Computed values

| crystal | space group | system | method | density of electronic states g(E) within roughly 0.4 eV on either side of the Fermi level [states/eV per atom] |
|---|---|---|---|---|
| orthorhombic intermetallic TiCo | Pnma, #62 | neutral vacancy on the cobalt sublattice, cell size N_atoms = 32 | r²SCAN+rVV10 | 0.824 |
| tetragonal CHf3N2 | P4/mmm, #123 | zirconium substitutional on hafnium (next to 2 C and 4 N), 1 in every 24 substituted | PBEsol | 0.250 |